compound; case; theory; remark; result
hydroxylated rutile SnO2(110) (OH_t 4.7 nm⁻², OH_br 4.7 nm⁻²); "surface O atom (bonded to H and Sn, and to In of the adsorbate; donating an H bond to O; 0.1 Å above the adsorbate-free surface's top heavy atom) beside the adsorbed product of the step O-InMe2* + H2O → O-InMe(OH)* + CH4 (earlier: InMe3 binds at O-H and loses Me as CH4), surface concentration Γ = 0.78 nm⁻²"; r2SCAN+rVV10; the product may have lower forms; "bonded O–H distance 0.98 Å; bonded O–Sn distance 2.09 Å; oxygen–indium bond distance to the adsorbate 2.14 Å; H···acceptor distance of the hydrogen bond donated to O 2.12 Å"
bare diamond(100), with symmetric dimers (2×1); "O atom (bonded to H and C; donating an H bond to O) of intact adsorbed acetylacetone (enol), surface concentration Γ = 0.99 nm⁻²"; r2SCAN+rVV10; at best metastable, as a reacted form is lower; "bonded O–H distance 0.97 Å; bonded O–C distance 1.41 Å; H···acceptor distance of the hydrogen bond donated to O 1.78 Å; Δz above the uppermost heavy atom of the adsorbate-free surface 2.6 Å"